Computed values

We ran PBEsol on HSE06 geometries on Ga$_{Zr}$–Al$_{Zr}$ in m-ZrO$_2$ (charge -1, spin 1/2, about C1 symmetry, nucleus: Zr with 7 O at 2.05 to 2.35 Å, 4.89 Å from the atom with the most spin) (remark: this charge is never the stable one) and found that its C$_Q$(⁹¹Zr) is -39.1 MHz and its site spin magnetisation (Voronoi-cell integration) is 0.001 electrons. We ran PBEsol on HSE06 geometries on C on O's site next to Sr on Hf's site in HfZrO4 in Pc (polar orthorhombic phase, Hf and Zr in alternate (001) planes, charge +1, spin 1/2, on the O site with 2 Hf and 2 Zr at a mean 2.19 Å, about C1 symmetry, nucleus: Zr with 7 O at 2.01 to 2.31 Å, 3.26 Å from the atom with the most spin) (remark: this charge is never the stable one) and found that its C$_Q$(⁹¹Zr) is -41.8 MHz and its site spin magnetisation (Voronoi-cell integration) is 0.015 electrons.